Crystal; Symmetry; System; Method; Nearest-neighbour distance of S in the bulk, charge state +1 [angstrom]; q_Löwdin(S), bulk, defect charge +1 [e]
InP; F-43m; S on P's site at the P core of the 30° Shockley partial, Burgers vector 1/6⟨112⟩, line along ⟨110⟩, glide plane (111), core structure: glide set, with its core atoms paired along the line, one defect per 16.7 Å of line; r²SCAN; 2.65; -0.28